DFT results

rhombohedral BaCu4Sb2 in R-3m, #166 was studied in DFT (r2SCAN), where its bare plasma frequency ω_pl equals 3.43 eV, its RMS Fermi velocity equals 5.05 ×10⁵ m/s, its ρ_0λ product equals 23.4 ×10⁻¹⁶ Ω m², its minimum plasma frequency equals 2.94 eV, its maximum plasma frequency equals 3.65 eV and its resistivity scaling figure of merit ρλ for the best axis equals 20.5 ×10⁻¹⁶ Ω m².

Within DFT (r2SCAN), hexagonal Ca5In3La in P6_3/mcm, #193 is found to have a magnetic polarization J of 0.049 T and a spin polarization at the Fermi level of -6 %.

C16H14N4O6 in C2/c was studied in r²SCAN+rVV10, where its average Bader volume per C atom equals 8.7 Å3, its average Bader volume per H atom equals 3.8 Å3, its average Bader volume per O atom equals 17.4 Å3 and its average Bader volume per N atom equals 14.7 Å3.

Pr3OsI3 in P21/m was studied in r²SCAN+rVV10, where its single-crystal elastic constant C11 equals 43.3 GPa, its single-crystal elastic constant C12 equals 21.0 GPa, its single-crystal elastic constant C13 equals 11.4 GPa, its single-crystal elastic constant C22 equals 65.4 GPa, its single-crystal elastic constant C23 equals 11.3 GPa and its single-crystal elastic constant C33 equals 58.3 GPa.

trigonal O7Si2Tl6 in P-3, #147 was studied in hybrid DFT (HSE06), where its computed E_g equals 2.16 eV.

Within r²SCAN+rVV10 shifted to the HSE06 gap, monoclinic C6H12N4O6 in P2_1/c, #14 is found to have an optical absorption edge at 1 μm⁻¹ (direct transitions only) of 3.93 eV, a computed E_onset − E_g of 0.00 eV, an optical absorption edge at 10 μm⁻¹ (direct transitions only) of 4.54 eV, a direct absorption coefficient at 589 nm of 0.00 per μm and a maximum theoretical PV efficiency for a 0.5-micrometer-thick absorber (direct absorption only) of 0.1 %.

Within r²SCAN with spin–orbit coupling, tetragonal ordered MgSe0.5S0.5 in I-42d, #122 is found to have a SOC-induced split-off energy of the valence band of 0.26 eV, a spin splitting of the valence band of 0.00 meV and a spin-orbit-induced spin splitting in the conduction band of 0.00 meV.

perovskite NdNiO3 in Pnma, #62 was studied in r²SCAN+U, where its closest Ni–O contact distance equals 1.95 Å and its closest Nd–O contact distance equals 2.37 Å.

Within DFT (r2SCAN), trigonal LaLi3Sb2 in P-3m1, #164 is found to have an average Bader volume per Li atom of 3.9 Å3, an average Bader volume per La atom of 24.6 Å3 and an average Bader volume per Sb atom of 51.5 Å3.

tetragonal F11Rh2Sr in I4/mcm, #140 was studied in DFT (r2SCAN), where its hole effective density of states (Nv) at 300 K equals 8.2e+20 cm⁻³, its valence-band separation E_v1 − E_v2 within the VBM spin channel equals 0.02 eV and its magnitude of the VBM offset between spin channels equals 0.40 eV.

Within DFT (r2SCAN), Cu5AuGe in Cmmm is found to have an unscreened free-electron (Drude) plasma energy of 6.41 eV, a lowest unscreened intraband plasma energy over electric-field directions of 5.82 eV, a ħω of the lowest plasmon of 10.78 eV, a LSPR quality factor −ε′/ε″ (λ = 633 nm) of 0.88, an α_s (opaque sample) of 28 % and a T_lum (film thickness 10 nm) of 33 %.

tetragonal ordered Mg1.5Zn0.5Pd in P4/mmm, #123 was studied in DFT (r2SCAN), where its closest Mg–Pd contact distance equals 2.72 Å and its closest Mg–Zn contact distance equals 2.82 Å.

Within DFT (r2SCAN), cubic Bi4O12Si3 in I-43d, #220 is found to have a m_e* (DOS) of 7.9 m₀, a CB effective density of states at 300 K of 5.6e+20 cm⁻³, an E_CB2 − E_CB1 of 0.00 eV, a m_h of 1.8 m₀, a DOS effective mass m*_DOS (holes) of 2.6 m₀ and a hole effective density of states (Nv) at 300 K of 1.1e+20 cm⁻³.

monoclinic Ga2RuSc in P2_1/m, #11 was studied in DFT (r2SCAN), where its V_zz at the Sc nucleus equals -3.37 ×10²¹ V/m², its quadrupole asymmetry parameter for scandium equals 0.92, its size of the Sc NMR quadrupolar coupling C_Q equals 17.9 MHz, its Sc NQR frequency ν_NQR (highest line) equals 3.49 MHz, its V_zz at the Ru nucleus equals -4.58 ×10²¹ V/m² and its quadrupole asymmetry parameter for ruthenium equals 0.12.

Within DFT (r2SCAN), monoclinic Sb2Sc6SeTe3 in C2/m, #12 is found to have a real part of the relative permittivity at 633 nm of 4.5 and an Im(ε) at 633 nm of 7.7.

Within DFT (r2SCAN), tetragonal Ge2Pd2Tb in I4/mmm, #139 is found to have a size of the Ge NMR quadrupolar coupling C_Q of 21.6 MHz and a Ge NQR frequency ν_NQR (highest line) of 3.60 MHz.